Compound & Case & Functional & Remark & Initial-state Y 3d core-level binding energy shift relative to the pristine crystal for an atom 2.1 Å from the defect center [eV] & Initial-state Y 3d core-level binding energy shift relative to the pristine crystal for an atom 2.4 Å from the defect center [eV] & Initial-state Y 3d core-level binding energy shift relative to the pristine crystal for an atom 2.9 Å from the defect center [eV] & Initial-state Y 3d core-level binding energy shift relative to the pristine crystal for an atom 3.7 Å from the defect center [eV] & Initial-state Y 3d core-level binding energy shift relative to the pristine crystal for an atom 4.5 Å from the defect center [eV] \\
\hline
cubic Y₂O₃ & Hf_Y–F_O complex, Y site (6 × O, 2.25–2.33 Å), q = 0 & DFT-r2SCAN & such values missed their lab check, which had only other elements & 0.20 & 0.19 & 0.09 & 0.14 & 0.11 \\